First-principles data

r2SCAN+rVV10 run on Bi2Ge3Te6 (R3m), Bi and Ge on each other's sites, charge: 0 finished: antisite pair formation energy (nearby sites) = -0.39 eV
r²SCAN run on hexagonal GeO2, Ge/O site exchange, charge: 0 (remark: ends as another defect, in which an exchanged atom lies far from the site that it was given) finished: antisite pair formation energy (nearby sites) = 11.95 eV
r²SCAN run on Ni20AlB14 (Fm-3m), B and Ni on each other's sites, charge: 0 finished: antisite pair formation energy (nearby sites) = 1.89 eV
r²SCAN run on weberite-type La3TaO7 (Cmcm), La and Ta on each other's sites, charge: 0 finished: antisite pair formation energy (nearby sites) = 2.30 eV
r²SCAN run on B2 YIr (Pm-3m), Ir and Y on each other's sites, charge: 0 finished: antisite pair formation energy (nearby sites) = 4.72 eV
r2SCAN+U run on α-MnF4, F/Mn site exchange, charge: 0 (remark: ends as another defect, in which an exchanged atom lies far from the site that it was given) finished: antisite pair formation energy (nearby sites) = 5.72 eV
r2SCAN+rVV10 run on ordered GeSe0.5S0.5 (P21/m), S/Se site exchange, charge: 0 finished: antisite pair formation energy (nearby sites) = -0.02 eV
r²SCAN run on Sr6ZrO8 (Fm-3m), Sr/Zr site exchange, charge: 0 finished: antisite pair formation energy (nearby sites) = 2.39 eV